{"compound": "ordered Mg0.5Hg0.5Te", "space_group": "P-4m2", "system": "(001) in-plane biaxial strain of -1%", "method": "hybrid DFT (HSE06)", "remark": "without LO-TO splitting", "highest-frequency Γ mode without LO–TO splitting [1/cm]": 256}
{"compound": "Ag3NbS2TeSe", "space_group": "Cm", "method": "DFT (PBEsol)", "remark": "without LO-TO splitting", "highest-frequency Γ mode without LO–TO splitting [1/cm]": 387}
{"compound": "TaPd", "space_group": "P4/mmm", "method": "BEEF-vdW", "remark": "without LO-TO splitting", "highest-frequency Γ mode without LO–TO splitting [1/cm]": 173}
{"compound": "CuMoO4-III", "system": "(010) in-plane biaxial strain of -4.5%, no out-of-plane cell relaxation", "method": "DFT (PBEsol)", "remark": "not the ground state; doubtful; without LO-TO splitting", "highest-frequency Γ mode without LO–TO splitting [1/cm]": 878}